{"formula": "MgOsO4", "sg": "No. 30", "xc": "DFT-PBEsol", "calculated energy gap [eV]": 0.00}
{"formula": "InS", "sg": "No. 58", "case": "(010) in-plane biaxial strain of -4.5%, no out-of-plane cell relaxation", "xc": "DFT-PBEsol", "calculated energy gap [eV]": 0.23, "measured": "unstrained InS (β, orthorhombic, Pnnm): band gap 2.07 eV (indirect)"}
{"formula": "Al4P3Sb", "sg": "No. 38", "case": "+1% axial strain in the [100] direction", "xc": "hybrid DFT (HSE06)", "calculated energy gap [eV]": 1.11}
{"formula": "Al5P2SbAs2", "sg": "C2", "xc": "hybrid DFT (HSE06)", "calculated energy gap [eV]": 1.93}
{"formula": "Sr2Si3Al", "sg": "No. 187", "xc": "hybrid DFT (HSE06)", "calculated energy gap [eV]": 0.00}
{"formula": "fluorite-type SrCl2", "sg": "Fm-3m", "xc": "DD-r2SCANH", "calculated energy gap [eV]": 8.26, "measured": "band gap 7.5 eV"}
{"formula": "NaMgSb", "sg": "P4/nmm", "xc": "DFT (r2SCAN)", "calculated energy gap [eV]": 1.49}
{"formula": "ZnTe", "sg": "No. 216", "case": "shear strain of +3% between the [001] and [110] directions", "xc": "hybrid DFT (HSE06)", "calculated energy gap [eV]": 2.14, "measured": "unstrained ZnTe (cubic, F-43m): band gap 2.26 eV (300 K)"}
{"formula": "Y2WN4", "sg": "No. 70", "case": "keeping the La2WN4 lattice", "xc": "DFT (LDA)", "calculated energy gap [eV]": 1.14}
{"formula": "Ti2TaS5Se", "sg": "No. 156", "case": "at 3 GPa", "xc": "HSE06+D3(BJ)", "calculated energy gap [eV]": 0.00}
{"formula": "ZrRu2Si", "sg": "No. 225", "case": "-2% axial strain in the [001] direction", "xc": "GW (G0W0@r2SCAN)", "calculated energy gap [eV]": 0.53}
{"formula": "CsNa2H3", "sg": "No. 71", "xc": "RS-DDH+SOC", "calculated energy gap [eV]": 5.13}